DFT results

[GGA-PBEsol] NaAlTe2 (P-3m1): bulk modulus = 38 GPa